{"formula": "H₃O⁺-assisted hydrolysis of the Ge–N bond of GeF₃-NH₂ (a model cluster for the oxidized germanium nitride surface) in water", "case": "explicit solvation by 3 further H2O, 1 mol dm⁻³ etchant, by an associative mechanism", "xc": "DLPNO-CCSD(T)/CBS//B3LYP-D4 plus ωB97M-V/SMD solvation", "remark": "this method missed its lab check", "Gibbs energy of activation at 25 °C taken as the largest increase from the reactants or any preceding minimum [kJ/mol]": 99.6, "log10 of the Eyring rate constant per bond (s⁻¹) at 25 °C and 1 M etchant": -4.7}
{"formula": "bond-breaking attack by aqueous OH⁻, with N(CH₃)₄⁺ present, on the Si–C bond of the low-k SiOCH model cluster Si(OH)₂F–CH₃", "case": "associative reaction path, 1 M etchant as a preformed complex, 3 added explicit waters", "xc": "ωB97M-V/SMD//B3LYP-D4", "remark": "this method missed its lab check; B3LYP-D4 and ωB97M-V disagree, so the saddle may be misplaced", "Gibbs energy of activation at 25 °C taken as the largest increase from the reactants or any preceding minimum [kJ/mol]": 130.0, "per-bond log10 TST rate (rate in s⁻¹) for 1 M preassociated etchant at T = 25 °C": -10.0}
{"formula": "aqueous oxidation of the Si-Si bond of SiH2-SiH2 in the ring SiH2(SiH2)5 (a cluster model of amorphous silicon) by peracetic acid", "case": "oxidation in a single elementary step, 1 molar etchant, 3 more waters included explicitly", "xc": "LC-ωPBE-D3(BJ)/SMD//B3LYP-D4", "remark": "this method missed its lab check", "Gibbs energy of activation at 25 °C taken as the largest increase from the reactants or any preceding minimum [kJ/mol]": 137.8, "log10 of the Eyring rate constant per bond (s⁻¹) at 25 °C and 1 M etchant": -11.4}
{"formula": "OH⁻/N(CH₃)₄⁺ etching of the Si-H bond of SiH₃-H in water", "case": "associative reaction path, 1 M etchant as a preformed complex, 3 added explicit waters", "xc": "ωB97M-V/SMD//B3LYP-D4", "remark": "this method missed its lab check; rough, as its top isn't a saddle", "Gibbs energy of activation at 25 °C taken as the largest increase from the reactants or any preceding minimum [kJ/mol]": 45.1, "per-bond log10 TST rate (rate in s⁻¹) for 1 M preassociated etchant at T = 25 °C": 4.9}
{"formula": "the aqueous cleavage of the B-N bond of B(NH2)(OH)-NHB(NH2)2 (a cluster model of boron nitride) by water", "case": "3 further explicit waters, in pure water, associative path", "xc": "DLPNO-CCSD(T)/CBS//B3LYP-D4 plus ωB97M-V/SMD solvation", "remark": "this method missed its lab check", "Gibbs energy of activation at 25 °C taken as the largest increase from the reactants or any preceding minimum [kJ/mol]": 94.1, "log10 of the Eyring rate constant per bond (s⁻¹) in pure water at 25 °C": -3.7}
{"formula": "GeH(SiH₃)₂-H cluster modelling SiGe, with its Ge-H bond oxidized by H₂O₂ + NH₃ in aqueous solution", "case": "concerted oxidation pathway, 3 extra explicit waters, 1 mol L⁻¹ pre-associated etchant", "xc": "r²SCAN-D4/SMD//B3LYP-D4", "remark": "this method missed its lab check; B3LYP-D4 and ωB97M-V disagree, so the saddle may be misplaced; ωB97M-V's barriers for Ge and SiGe are far above those from measured etch rates", "Gibbs energy of activation at 25 °C taken as the largest increase from the reactants or any preceding minimum [kJ/mol]": 99.0, "per-bond log10 TST rate (rate in s⁻¹) for 1 M preassociated etchant at T = 25 °C": -4.6}
{"formula": "the aqueous oxidation of the Si-Si bond of SiF3-SiH2BH3⁻ (a cluster model of boron-doped silicon) by H2O2", "case": "3 further explicit waters, etchant at 1 mol/L, multistep oxidation", "xc": "PBE0-D3(BJ)/SMD//B3LYP-D4", "remark": "this method missed its lab check", "Gibbs energy of activation at 25 °C taken as the largest increase from the reactants or any preceding minimum [kJ/mol]": 74.1, "log10 of the Eyring rate constant per bond (s⁻¹) at 25 °C and 1 M etchant": -0.2}
{"formula": "Mo–O bond-breaking reaction of MoO₂(OH)-OMoO₂OH (MoO₃ cluster model) in water with NH₂OH as the O-nucleophile", "case": "extra explicit H2O: 3, etchant: 1 mol/L, path: alternative to lowest found, mechanism: metal binds incoming group first", "xc": "r²SCAN-D4/SMD//B3LYP-D4", "remark": "this method missed its lab check; the metal has fewer neighbors than in many solids, so may react far more easily than its film; the metal may hold too few waters; ωB97M-V's barriers on metals are below measured ones; forms with a further bridge, which can be much lower, were left out", "Gibbs energy of activation at 25 °C taken as the largest increase from the reactants or any preceding minimum [kJ/mol]": 38.4}
{"formula": "peracetic-acid-mediated oxidation of the Si-Si bond of Si(OH)₃-Si(GeH₃)₃ (cluster model for SiGe) in water", "case": "3 additional explicit water molecules, 1 M etchant, stepwise oxidation", "xc": "PBE0-D3(BJ)/SMD//B3LYP-D4", "remark": "this method missed its lab check", "Gibbs energy of activation at 25 °C taken as the largest increase from the reactants or any preceding minimum [kJ/mol]": 72.2, "log10 of the Eyring rate constant per bond (s⁻¹) at 25 °C and 1 M etchant": 0.1}
{"formula": "aqueous oxidation of the Si-Si bond of SiH3-SiH3 (a cluster model of silicon) by H2O2 with HCl", "case": "3 additional explicit solvent waters, etchant standard state 1 mol/L, etchant pieces together from the start, non-lowest alternative, single-step oxidation", "xc": "DLPNO-CCSD(T)/CBS//B3LYP-D4 plus ωB97M-V/SMD solvation", "remark": "this method missed its lab check", "Gibbs energy of activation at 25 °C taken as the largest increase from the reactants or any preceding minimum [kJ/mol]": 134.0}
{"formula": "HF-induced splitting of Ti(OH)F₂-OTi(OH)₃ (TiO₂ model cluster) at its Ti–O bond under aqueous conditions", "case": "extra explicit H2O: 3, etchant: 1 mol/L, path: alternative to lowest found, mechanism: metal binds incoming group first", "xc": "r²SCAN-D4/SMD//B3LYP-D4", "remark": "this method missed its lab check; the metal has fewer neighbors than in many solids, so may react far more easily than its film; the metal may hold too few waters; ωB97M-V's barriers on metals are below measured ones; forms with a further bridge, which can be much lower, were left out", "Gibbs energy of activation at 25 °C taken as the largest increase from the reactants or any preceding minimum [kJ/mol]": 49.1}
{"formula": "the aqueous cleavage of the W-N bond of WO2(OH)-NHWO2OH (a cluster model of the oxidised surface of a nitride of W) by OH⁻", "case": "3 further explicit waters, etchant at 1 mol/L, hydrolysis", "xc": "r²SCAN-D4/SMD//B3LYP-D4", "remark": "this method missed its lab check; the metal has fewer neighbors than in many solids, so may react far more easily than its film; the metal may hold too few waters; ωB97M-V's barriers on metals are below measured ones; forms with a further bridge, which can be much lower, were left out", "Gibbs energy of activation at 25 °C taken as the largest increase from the reactants or any preceding minimum [kJ/mol]": 10.1, "log10 of the Eyring rate constant per bond (s⁻¹) at 25 °C and 1 M etchant": 11.0}
{"formula": "F⁻-induced V–O bond scission in the V₂O₅ model cluster VO(OH)₂-OVO(OH)₂ in water", "case": "extra explicit H2O: 3, etchant: 1 mol/L, path: alternative to lowest found, mechanism: metal binds incoming group first", "xc": "ωB97M-V/C-PCM//B3LYP-D4", "remark": "this method missed its lab check; a structure keeps a stray imaginary mode; the metal has fewer neighbors than in many solids, so may react far more easily than its film; the metal may hold too few waters; ωB97M-V's barriers on metals are below measured ones; forms with a further bridge, which can be much lower, were left out", "Gibbs energy of activation at 25 °C taken as the largest increase from the reactants or any preceding minimum [kJ/mol]": 46.4}
{"formula": "attack of OH⁻, accompanied by N(CH₃)₄⁺, that cleaves the Si–N bond of Si(CH₃)(OH)₂-NHSiH₃ (a molecular model of SiCN) in water", "case": "associative reaction path, 1 M etchant as a preformed complex, 3 added explicit waters", "xc": "PBE0-D3(BJ)/SMD//B3LYP-D4", "remark": "this method missed its lab check; ωB97M-V's Si-N barriers are far below those from measured etch rates", "Gibbs energy of activation at 25 °C taken as the largest increase from the reactants or any preceding minimum [kJ/mol]": 73.1, "per-bond log10 TST rate (rate in s⁻¹) for 1 M preassociated etchant at T = 25 °C": 0.0}
{"formula": "Si–N bond cleavage in the silicon nitride cluster model Si(NH₂)(OH)₂-NHSiH₃ by F⁻ with NH₄⁺ in aqueous solution", "case": "3 extra explicit H2O, [preassociated etchant] = 1 M, associative alternative to the lowest-energy path found", "xc": "r²SCAN-D4/SMD//B3LYP-D4", "remark": "this method missed its lab check; ωB97M-V's Si-N barriers are far below those from measured etch rates", "Gibbs energy of activation at 25 °C taken as the largest increase from the reactants or any preceding minimum [kJ/mol]": 61.1}
{"formula": "Ga(OH)₂(H₂O)-OSn(OH)₃ + HF reaction in water (Ga-O cleavage, cluster model of In, Ga, Zn or Sn oxide, e.g. IGZO, ITO)", "case": "with 3 extra explicit water molecules and 1 M etchant, route where the new group first attaches to the metal", "xc": "ωB97M-V/SMD//B3LYP-D4", "remark": "this method missed its lab check; the metal has fewer neighbors than in many solids, so may react far more easily than its film; the metal may hold too few waters; ωB97M-V's barriers on metals are below measured ones; forms with a further bridge, which can be much lower, were left out", "Gibbs energy of activation at 25 °C taken as the largest increase from the reactants or any preceding minimum [kJ/mol]": 34.3, "log10 of the Eyring rate constant per bond (s⁻¹) at 25 °C and 1 M etchant": 6.8}
{"formula": "the aqueous cleavage of the Al-N bond of AlF2(H2O)-NHAl(OH)2(H2O) (a cluster model of AlN) by HF with H3O⁺", "case": "3 further explicit waters, etchant at 1 mol/L, its parts already together, a path on which the metal first binds the new group", "xc": "ωB97M-V/SMD//B3LYP-D4", "remark": "this method missed its lab check; the metal has fewer neighbors than in many solids, so may react far more easily than its film; the metal may hold too few waters; ωB97M-V's barriers on metals are below measured ones; forms with a further bridge, which can be much lower, were left out", "Gibbs energy of activation at 25 °C taken as the largest increase from the reactants or any preceding minimum [kJ/mol]": 48.9, "per-bond log10 TST rate (rate in s⁻¹) for 1 M preassociated etchant at T = 25 °C": 4.2}
{"formula": "the aqueous cleavage of the Ge-H bond of GeH(SiH3)2-H (a cluster model of SiGe) by HF2⁻ with NH4⁺", "case": "3 further explicit waters, etchant at 1 mol/L, its parts already together, direct path with no adduct", "xc": "ωB97M-V/SMD//B3LYP-D4", "remark": "this method missed its lab check; ωB97M-V's barriers for Ge and SiGe are far above those from measured etch rates", "Gibbs energy of activation at 25 °C taken as the largest increase from the reactants or any preceding minimum [kJ/mol]": 132.9, "per-bond log10 TST rate (rate in s⁻¹) for 1 M preassociated etchant at T = 25 °C": -10.5}
{"formula": "OH⁻-induced splitting of the Si–N bond of the water-solvated silicon nitride cluster SiF₃-N(SiH₃)₂", "case": "1 explicit waters beyond the reactants, c(etchant) = 1 mol/L, associative", "xc": "LC-ωPBE-D3(BJ)/SMD//B3LYP-D4", "remark": "this method missed its lab check; with so few waters the barrier may be far off; ωB97M-V's Si-N barriers are far below those from measured etch rates", "Gibbs energy of activation at 25 °C taken as the largest increase from the reactants or any preceding minimum [kJ/mol]": 92.0, "log10 of the Eyring rate constant per bond (s⁻¹) at 25 °C and 1 M etchant": -3.3}
{"formula": "the aqueous cleavage of the In-P bond of In(OH)2(H2O)-PH2 (a cluster model of InP) by HF", "case": "1 further explicit water, etchant at 1 mol/L, an alternative to the lowest path found, a path on which the metal first binds the new group", "xc": "r²SCAN-D4/SMD//B3LYP-D4", "remark": "this method missed its lab check; the metal has fewer neighbors than in many solids, so may react far more easily than its film; the metal may hold too few waters; ωB97M-V's barriers on metals are below measured ones", "Gibbs energy of activation at 25 °C taken as the largest increase from the reactants or any preceding minimum [kJ/mol]": 82.2}
{"formula": "SiH(OH)-Si + NH₂O⁻ reaction in water (Si–Si cleavage, (100)-like edge of the H-capped Si10 cage)", "case": "explicit solvation by 3 further H2O, 1 mol dm⁻³ etchant, by an associative mechanism", "xc": "PBE0-D3(BJ)/SMD//B3LYP-D4", "remark": "this method missed its lab check", "Gibbs energy of activation at 25 °C taken as the largest increase from the reactants or any preceding minimum [kJ/mol]": 43.8, "log10 of the Eyring rate constant per bond (s⁻¹) at 25 °C and 1 M etchant": 5.1}
{"formula": "cleavage of the Si–Br bond in Si(SiH₃)₃–Br (a cluster model of halogen-etched silicon) by HF in aqueous solution", "case": "1 explicit waters beyond the reactants, c(etchant) = 1 mol/L, associative", "xc": "LC-ωPBE-D3(BJ)/SMD//B3LYP-D4", "remark": "this method missed its lab check", "Gibbs energy of activation at 25 °C taken as the largest increase from the reactants or any preceding minimum [kJ/mol]": 41.6, "log10 of the Eyring rate constant per bond (s⁻¹) at 25 °C and 1 M etchant": 5.5}
{"formula": "Si–Br bond cleavage by F⁻ in Si(SiH₃)₃–Br (a cluster model of halogen-etched silicon) in aqueous solution", "case": "explicit solvation by 4 further H2O, 1 mol dm⁻³ etchant, by an associative mechanism", "xc": "PBE0-D3(BJ)/SMD//B3LYP-D4", "remark": "this method missed its lab check; rough, as its top isn't a saddle", "Gibbs energy of activation at 25 °C taken as the largest increase from the reactants or any preceding minimum [kJ/mol]": 31.9, "log10 of the Eyring rate constant per bond (s⁻¹) at 25 °C and 1 M etchant": 7.2}
{"formula": "aqueous oxidation of the Si-As bond of SiH2(OH)-AsH2 (a cluster model of arsenic-doped silicon) by H2O2 with HF", "case": "3 further explicit waters, etchant at 1 mol/L, its parts already together, a second alternative to the lowest path found, multistep oxidation", "xc": "LC-ωPBE-D3(BJ)/SMD//B3LYP-D4", "remark": "this method missed its lab check", "Gibbs energy of activation at 25 °C taken as the largest increase from the reactants or any preceding minimum [kJ/mol]": 135.6}